{"formula": "GdBi2O4Br", "sg": "P4/mmm, No. 123", "xc": "HSE", "calculated band gap E_g [eV]": 2.24}